Simulation summary

- TaNbWMo (space group P-43m, cubic): r²SCAN crystal density 13.74 g cm⁻³, nearest-neighbor distance averaged over all atoms 2.787 Å, unit cell dimension a 6.444 Å [experiment: TaNbWMo (bcc, Im-3m): density = 13.75 g/cm³ (as-cast, near-equiatomic)]
- C<sub>6</sub>H<sub>18</sub>B<sub>3</sub>Cl<sub>6</sub>N<sub>3</sub>Ge<sub>3</sub> (space group R3c, rhombohedral): SevenNet-0+D3(BJ) (machine-learned potential) wavenumber of the lowest-lying optical phonon at the Brillouin zone centre (negative if imaginary) 37.03 1/cm